First-principles data

Calculations on NH2NH(ads) on Ru(10-15) with an initial EtCp coverage of 1.8 per nm² (lateral cell area: 1.69 nm²) with rev-vdW-DF2 (remark: this method missed its lab check on clean surfaces; the clean surface was searched harder than the layer; the clean surface's cell may differ in width) yield an E_ads − E_ads(clean surface), positive if weaker of 0.20 eV.